r²SCAN+rVV10 predicts that a surface Zn atom (bonded to 2 O and 2 F; 1.2 Å below the surface's top heavy atom; one of 4 alike) of fluorinated wurtzite ZnO(10-10), with 11.9 F per nm² (remark: the surface is metastable, as it has a lower form) has a shortest bond length Zn-O of 1.90 Å, a longest bond length Zn-O of 2.09 Å, a shortest bond length Zn-F of 1.94 Å and a longest bond length Zn-F of 1.95 Å.

rev-vdW-DF2 predicts that rhombohedral Pd₁₅P₂ (R3̄) (remark: not checked against measurements; counts from a falsely ferromagnetic state of an element) has a harmonic enthalpy of formation at 298 K (from solid Pd and black phosphorus) of -0.245 eV/atom.

r²SCAN+rVV10 predicts that the reaction O-H* + MoCp2H2 → O-MoH2(C5H5)* + CpH (MoCp2H2 = bis(cyclopentadienyl)dihydridomolybdenum) at a full inhibitor layer of bis(dimethylamino)dimethylsilane (bound by SiMe2(NMe2)2 + H* → SiC4H12N* + C2H7N; 1.8 per nm²), less one molecule per cell, on amorphous Al₂O₃ film surface with an areal OH density of 7.2/nm² (simulation cell cross-section 1.11 nm²) (remark: one patch of a glass that a learned potential made; the slab has a lower form) has a reacting H-C distance at the transition state of 1.36 Å, a reacting Mo-O distance at the transition state of 2.08 Å, a reacting O-H distance at the transition state of 1.26 Å, a reacting Mo-C distance at the transition state (shortest of 5) of 2.19 Å and a reacting Mo-C distance at the transition state (longest of 5) of 3.15 Å.

r2SCAN gives an Oᵢ-S_Si pair in Si (charge +1, C1 symmetry, atom: the defect's S, with 3 Si and 1 O as neighbours) an on-site force constant (stiffest axis, with all other atoms held) of 13.0 eV/Å², an on-site force constant (middle axis, with all other atoms held) of 8.14 eV/Å² and an on-site force constant (softest axis, with all other atoms held) of 3.76 eV/Å².

r²SCAN+rVV10 predicts that Mg-doped tetragonal (P42/nmc) Hf₀.₅Zr₀.₅O₂ with Mg on 3.12% of cation sites and compensating vacancies on 1.56% of O sites (epitaxially strained to the (001) plane of the polar phase at 0% biaxial strain, in its own lowest-energy orientation, single Zr₁₆Hf₁₅MgO₆₃ SQS) (remark: this method missed its lab check) has an energy relative to the polar Pca21 film of 43.5 meV per formula unit.

r²SCAN+rVV10 predicts that wurtzite GaN with Sc on 16.7% of the cation sites ((0001) film at +1% biaxial strain, one quasi-random Ga40Sc8N48 cell) has an effective coordination number of Ga of 4.0, a mean bond length of Ga of 1.960 Å, an effective coordination number of Sc of 4.0, a mean bond length of Sc of 2.079 Å, an effective coordination number of N of 3.9 and a mean bond length of N of 1.975 Å.

r²SCAN+rVV10 predicts that W_5 on clean GaN(101̄0) (adsorption only, no surface reaction) (remark: this method missed its lab check; a larger cell may hold a lower, longer shape; rests on an intact structure that is metastable against reacting with the surface; the program warned about an electronic state) has an energy of the heaped or upright form less the flat-lying form of 0.73 eV.

r²SCAN-D4//PBE0-D3(BJ) gives the gas-phase reaction ZnH(iBu) → Zn + isobutane (remark: not checked against measurements) a reaction enthalpy at 298 K of -24.4 kJ/mol.

PBEsol gives polar orthorhombic (Pca21) ZrO2 with Be on 3.12% of the cation sites and compensating vacancies on 1.56% of the O sites ((111) film at +2% biaxial strain, one quasi-random Zr31BeO63 cell) (remark: not checked against measurements) a lattice constant a of 5.297 Å, a lattice constant b of 5.111 Å and a lattice constant c of 5.086 Å.

ωB97M-V//ωB97X-D3(BJ) predicts that gaseous CF3CF2C(O)C(CF3)2 (remark: not checked against measurements) has an adiabatic ionization energy (the cation is rearranged) of 8.04 eV.

r²SCAN+rVV10 gives SiHCl3 adsorbed on bare CoSi2(111), ending in a Si-Co-Si trilayer (coverage 0.91 per nm², intact) (remark: at best metastable, as a reacted form is lower in r2SCAN+rVV10) a deformation energy of the surface of 0.00 eV, a deformation energy of the adsorbate of 0.00 eV, an interaction energy of the deformed adsorbate and surface of -0.40 eV, a nonlocal dispersion term of the adsorption energy of -0.30 eV, a zero-point energy change on adsorption of 0.01 eV and a highest harmonic wavenumber of the adsorbate of 2300 cm-1.

PBEsol predicts that the hcp Ru(0001) / 2 atomic planes of bcc Ta(110) / hcp Ru(0001) junction (bottom-up layer order, 11:9:11 surface meshes in the common cell, largest strain 0.1%, in-plane misorientation of close-packed rows 5° between layers 1 and 2 and 5° between layers 2 and 3) (remark: the same calculation in r2SCAN missed its lab check; an idealized interface) has a work of adhesion (between the Ta and the upper Ru) of 5.58 J/m².